According to RPBE, Sc at the Σ13 (431)[-111] symmetric tilt grain boundary in bcc Mo (0.99 solute atoms per nm²) (remark: the same calculation in r2SCAN missed its lab check) has a ΔE_seg of the lowest-energy segregation site vs. the most stable bulk Mo site (negative = favourable) of -0.69 eV.